Calculations on SiH2F(ads) on hex. MoSi2(10-11) (Si-term.) with rev-vdW-DF2 (remark: this method missed its lab check; the surface itself rearranges; a pose with a barely broken bond is lower; some starts fell apart, so it may be short-lived) yield a formation energy referenced to gas-phase HF, SiH4 and H2 of -1.85 eV. With RPBE//rev-vdW-DF2, we obtain for NH2 adsorbed on F-precovered Mo(110) with 10.7 F atoms per nm² (surface cell area 1.12 nm²) (remark: the same calculation in rev-vdW-DF2 missed its lab check on clean surfaces; the layer has a lower arrangement that the search missed) a formation energy (reference species: NH3(g), H2(g)) of -0.56 eV and a change in adsorption energy relative to the clean surface (positive = weaker binding) of 0.18 eV. With RPBE//rev-vdW-DF2, we obtain for Al(Me-amd) adsorbed on Ru(10-11) (Me-amd: N,N'-dimethylacetamidinate) (remark: the same calculation in rev-vdW-DF2 missed its lab check) a formation energy taking Al(s), CH4(g), NH3(g) and H2(g) as the reference states of 3.51 eV. With rev-vdW-DF2, we obtain for CH3CH(CH3)O on Ni(111) (remark: this method missed its lab check) a formation energy referenced to gas-phase CH4, H2O and H2 of 1.27 eV. With RPBE//rev-vdW-DF2, we obtain for cyclo[CCCH2CHCCHCHCH2] adsorbed on Rh(211) (remark: the same calculation in rev-vdW-DF2 missed its lab check) a formation energy (reference species: CH4(g), H2(g)) of 10.68 eV. With rev-vdW-DF2, we obtain for star-C4 adsorbed on Si-terminated Mo3Si(110) (star-C4: three bare carbon atoms around a fourth) (remark: this method missed its lab check; the surface itself rearranges) a formation energy (reference species: CH4(g), H2(g)) of 8.26 eV. Calculations on ring-C5 adsorbed on Ir(111) (ring-C5: a ring of bare carbon atoms) with rev-vdW-DF2 (remark: this method missed its lab check) yield a formation energy (reference species: CH4(g), H2(g)) of 10.21 eV. With r2SCAN+rVV10//rev-vdW-DF2, we obtain for N(CH3)2 adsorbed on W(110) (remark: the same calculation in rev-vdW-DF2 missed its lab check) a formation energy referenced to gas-phase CH4, NH3 and H2 of 0.57 eV. Calculations on Cl on O's site in amorphous In-Ga-Zn oxide (In:Ga:Zn = 1:1:2) (at an O site originally bonded to Ga at 1.88 Å, Zn at 2.02 Å, Zn at 2.07 Å, Zn at 2.08 Å, Fermi level at the conduction band minimum, against ½Cl2 and ½O2) with HSE (remark: a learned potential made the glass; not checked against measurements; one site in one model; may include the glass's own relaxation; in a larger cell the conduction band may take its electrons) yield a formation energy of the defect in the -1 charge state of 4.13 eV. Calculations on Ta(HCl)NCl3/ε-TaN(10-11) (N-terminated surface) with r2SCAN+rVV10//rev-vdW-DF2 (remark: the same calculation in rev-vdW-DF2 missed its lab check; some starts fell apart, so it may be short-lived) yield a formation energy taking Ta(s), HCl(g), NH3(g) and H2(g) as the reference states of -7.83 eV. Calculations on CH3C(N)NC(CH)O on Cu(111) with RPBE//rev-vdW-DF2 (remark: the same calculation in rev-vdW-DF2 missed its lab check) yield a formation energy relative to CH4(g), H2O(g), NH3(g) and H2(g) of 9.17 eV. Calculations on interstitial O in amorphous In-Ga-O with an In/Ga atomic ratio of 1/5 (at a site where it rests at charge 0 as a peroxide ion, with O bonded to Ga at 1.96 Å, Ga at 1.98 Å, and O bonded to In at 2.06 Å, In at 2.26 Å, Fermi level at the conduction band minimum, against ½O2) with HSE (remark: a learned potential made the glass; not checked against measurements, and a related check on crystals missed; a single hole may be bound too weakly; one site in one model) yield a formation energy of the defect in the -1 charge state of 0.13 eV.